Calculated properties

We ran r2SCAN+rVV10 on Cl4ORb6 (R-3c) and found that its electrons per atom (filled shells, Rb 4p) is 6.0, its band centre from the valence band top (filled shells, Rb 4p) is -11.24 eV, its electrons per atom (filled shells, O 2p) is 5.5, its band centre from the valence band top (filled shells, O 2p) is -0.06 eV, its electrons per atom (filled shells, Cl 3p) is 5.8 and its band centre from the valence band top (filled shells, Cl 3p) is -3.70 eV.

We ran r2SCAN on Co3GeN (Cmcm) and found that its shear modulus is 80.9 GPa, its Young's modulus is 213 GPa, its Poisson ratio is 0.32, its density is 8.51 g/cm³, its hydrostatic bulk modulus is 195 GPa and its universal anisotropy index is 0.40.

When Ag2CaO12P4 (P4/nbm) is calculated with r2SCAN, the mean Bader charge (Ag) is 0.76 e, the mean Bader charge (Ca) is 1.72 e, the mean Bader charge (P) is 3.86 e and the mean Bader charge (O) is -1.56 e.

We ran r2SCAN on AsBrCsF3 (P-1) and found that its formation energy is -2.23 eV/atom.

When ordered Zr0.5Ti0.5Sb (P21) is calculated with r2SCAN, the states at the Fermi level is 0.49 per eV per atom.

When Hf4Ti2Al3N3 (hafnium titanium aluminum nitride) (C2/c) is calculated with r2SCAN, the volume is 14.8 Å³/atom.

We ran r2SCAN+rVV10 shifted to the HSE06 gap on C6H13Cl3CoN2 (P21) and found that its refractive index at long wavelengths is 1.62, its electronic permittivity is 2.63, its refractive index at 589 nm is 1.64, its birefringence at long wavelengths is 0.011, its birefringence at 589 nm is 0.012 and its Abbe number is 63.

When AsCa2PPt2 (Pmc21) is calculated with r2SCAN, the mean Bader basin volume (Ca) is 13.5 Å³, the mean Bader basin volume (Pt) is 25.7 Å³, the mean Bader basin volume (As) is 24.4 Å³ and the mean Bader basin volume (P) is 20.6 Å³.

When Ir3Te4Se2 (C2/m) is calculated with r2SCAN, the colour CIELAB (L*) is 74, the colour CIELAB (a*) is -2, the colour CIELAB (b*) is -3 and the colour CIELAB (C*) is 3.

When Ca4PdAu2 (R-3m) is calculated with r2SCAN, the electrons per atom (filled shells, Pd 4d) is 9.7, the band centre from the Fermi level (filled shells, Pd 4d) is -2.83 eV, the electrons per atom (filled shells, Au 5d) is 9.8 and the band centre from the Fermi level (filled shells, Au 5d) is -4.98 eV.

We ran r2SCAN shifted to the HSE06 gap on MgInRhO4 (magnesium indium rhodium oxide) (P4122) and found that its refractive index at long wavelengths is 2.16, its electronic permittivity is 4.67, its refractive index at 589 nm is 2.25, its birefringence at long wavelengths is 0.010, its birefringence at 589 nm is 0.016 and its Abbe number is 16.

We ran r2SCAN+rVV10 on AsBrO (C2) and found that its formation energy is -0.94 eV/atom.

When Ti5Ta5Nb2 intermetallic (P-1) is calculated with r2SCAN, the plasma frequency is 4.07 eV, the rms Fermi velocity is 2.72 ×10⁵ m/s, the resistivity times mean free path is 8.85 ×10⁻¹⁶ Ω m², the lowest plasma frequency is 3.64 eV, the highest plasma frequency is 4.40 eV and the resistivity times mean free path along best axis is 7.77 ×10⁻¹⁶ Ω m².

When VNi6Zn5 intermetallic (Cmmm) is calculated with r2SCAN, the colour CIELAB (L*) is 83, the colour CIELAB (a*) is -2, the colour CIELAB (b*) is 4 and the colour CIELAB (C*) is 5.

When YCo3ZnB (P6/mmm) is calculated with r2SCAN, the states at the Fermi level is 0.60 per eV per atom.

When Cs3Sr2PaS6 (C2/m) is calculated with r2SCAN+rVV10, the distance to the next valence band is 0.03 eV.